Calculated properties

DFT (LDA) gives a neutral native As interstitial in triclinic In6P3As2Sb (No. 1) (24-atom cell, from the pure elements) (remark: doubtful: it includes the strain energy of another functional's geometry) a formation energy of 2.56 eV. PBE+rVV10L gives a neutral O vacancy defect (site 4 of 5) in rhombohedral ordered Mg0.2Zn0.8O (No. 160) (30-atom cell, from the pure elements) (remark: doubtful: it includes the strain energy of another functional's geometry) a formation energy of 3.83 eV. PET-OMat-S (machine-learned potential) predicts that a neutral Fe-on-Ni antisite in NiFe (R-3m) (32-atom cell, Ni-rich) has a formation energy of 0.18 eV. DFT-PBE predicts that neutral H at an interstitial site in cubic Ag3CuI4 (No. 215) (32-atom cell, from the pure elements) has a formation energy of 1.36 eV. DFT (LDA) predicts that neutral O at an interstitial site in rock-salt zirconium nitride (32-atom cell, Zr-rich) (remark: doubtful: it includes the strain energy of another functional's geometry) has a formation energy of -0.86 eV. SevenNet-l3i5+D3(BJ) (machine-learned potential) predicts that a neutral Zr vacancy defect in scheelite-type zirconium silicate (24-atom cell, from the pure elements) has a formation energy of 16.37 eV. DFT-PBE gives a neutral Mg antisite on the S site (site 4 of 6) in trigonal MgCd3Zn2S6 (No. 156) (36-atom cell, from the pure elements) a formation energy of 5.54 eV. revTPSS predicts that a neutral Ga antisite on the Al site (site 3 of 5) in monoclinic GaAl5Sb6 (No. 6) (24-atom cell, from the pure elements) (remark: doubtful: it includes the strain energy of another functional's geometry) has a formation energy of 0.00 eV. rev-vdW-DF2 gives a neutral Nb vacancy defect in monoclinic ordered Ta0.6Nb0.4C (No. 12) (30-atom cell, from the pure elements) (remark: doubtful: it includes the strain energy of another functional's geometry) a formation energy of 4.08 eV. r2SCAN+D3(BJ)-ATM gives a neutral Ga vacancy defect in rhombohedral GaAlS3 (No. 161) (40-atom cell, from the pure elements) (remark: doubtful: it includes the strain energy of another functional's geometry) a formation energy of 5.23 eV. PBE+D4 gives a neutral Li antisite on the Au site in monoclinic LiAuI4 (No. 14) (24-atom cell, from the pure elements) (remark: doubtful: it includes the strain energy of another functional's geometry) a formation energy of -1.41 eV. DFT-r2SCAN predicts that a neutral Ge antisite on the Te site in alpha-germanium telluride (32-atom cell, Te-rich) (remark: doubtful: it includes the strain energy of another functional's geometry) has a formation energy of 1.86 eV. DFT-PBE predicts that a neutral Al vacancy (site 3 of 3) in BaSrAl8 (C2/m) (30-atom cell, from the pure elements) has a formation energy of 1.21 eV. DFT-r2SCAN predicts that a neutral Pb interstitial in rock-salt PbTe (Fm-3m) (32-atom cell, Te-rich) has a formation energy of 3.82 eV. rev-vdW-DF2 predicts that a neutral Mn vacancy defect in trigonal Sc2MnGeTe5 (No. 156) (36-atom cell, from the pure elements) has a formation energy of -0.25 eV. PET-OMat-S (machine-learned potential) gives a neutral Si vacancy (4-fold site) in CoNiSi4 (R-3m) (24-atom cell, from the pure elements) a formation energy of 1.79 eV. DFT-PBE predicts that a neutral Te antisite on the S site in trigonal Cd3SSeTe (No. 156) (24-atom cell, from the pure elements) has a formation energy of 0.32 eV. vdW-DF predicts that a neutral C vacancy in Al2CTe (R3m) (28-atom cell, from the pure elements) (remark: doubtful: it includes the strain energy of another functional's geometry) has a formation energy of 1.35 eV. DFT-PBEsol predicts that a neutral H interstitial in α-KHF2 (I4/mcm) (32-atom cell, from the pure elements) (remark: doubtful: the cell's symmetry or starting geometry may have kept it from a lower structure) has a formation energy of 4.07 eV. DFT-r2SCAN gives a neutral N vacancy (site 5 of 6) in GaSc5N6 (Pm) (24-atom cell, from the pure elements) a formation energy of 3.11 eV. PW91 gives a neutral Mo vacancy defect (site 1 of 2) in trigonal ordered W0.5Mo0.5N (No. 156) (under -2% of biaxial strain in the (0001) plane, 32-atom cell, from the pure elements) (remark: doubtful: it includes the strain energy of another functional's geometry) a formation energy of 0.19 eV. DFT-r2SCAN predicts that a neutral Bi vacancy defect (site 3 of 3) in trigonal platinum dibismuthide (No. 157) (27-atom cell, Pt-rich) has a formation energy of 0.90 eV. DFT-r2SCAN gives a neutral Sr vacancy in SrCuP (P63/mmc) (24-atom cell, from the pure elements) a formation energy of 3.61 eV. DFT-PBEsol predicts that a neutral Na vacancy (11-fold site) in Na6S5O (P31m) (36-atom cell, from the pure elements) has a formation energy of 2.03 eV.